Calculated properties

YPt₂Pd₃ (R-3m) by DFT (PBEsol) (remark: without LO-TO splitting) -> highest zone-center phonon frequency 212 cm⁻¹
In₄AlAs₃Sb₂ (R3m) by PET-OMat-S (machine-learned potential) (remark: without LO-TO splitting) -> highest zone-center phonon frequency 296 cm⁻¹
MnGeCl₄ (C2/m) by DFT-LDA (remark: without LO-TO splitting) -> highest zone-center phonon frequency 251 cm⁻¹
Zr₃SnN (Cmcm) by DFT (PBEsol) (remark: without LO-TO splitting) -> highest zone-center phonon frequency 521 cm⁻¹